Calculated properties

- hydroxylated (-111) face of monoclinic-phase HfO2 bearing 2.3 terminal and 2.3 bridging OH groups per square nanometer, B atom (bonded to 3 H, and to O of the surface) of intact adsorbed BH3, surface coverage 0.76 nm⁻²: PBEsol ΔSCF on r2SCAN+rVV10 geometries (remark: its lab check passed, but had no case like this) core-level B 1s binding energy (from the vacuum level of the adsorbate-free surface, calibrated to one measured line) 194.77 eV